Calculated properties

crystal; symmetry; system; functional; separation of the film's two opposite outermost atomic planes [Å]; separation of the closest pair of atoms [Å]
LaOH; R-3m; (11-20) surface plane, 8.0 Å film; DFT-HSE06; 6.144; 2.282